Q: What does r2SCAN with semicore states give for a Ga atom (bonded to 4 O at 1.81 to 1.89 Å) in InGaZnO₄ in a low-density amorphous state at 5.53 g/cm³ (pristine structure from quench run 8) (remark: such values missed their lab check; a learned potential made the glass)?
A: The ⁷¹Ga QCC (C_Q) is -18.6 MHz.